CsKWF6 (F-43m) by CHGNet 0.3.0 (machine-learned potential) → frequency of the lowest Γ-point optical mode (negative values denote imaginary frequencies) -29.59 1/cm
trigonal Cu₆S₄SeTe (P3m1) by GGA-PBEsol → DOS within ~0.4 eV of EF 0.724 states/eV per atom, polycrystalline shear modulus in the Voigt-Reuss-Hill approximation 13.23 GPa, E_Hill 37.78 GPa, elastic constant C11 98.45 GPa, elastic constant C12 78.90 GPa, elastic constant C13 77.53 GPa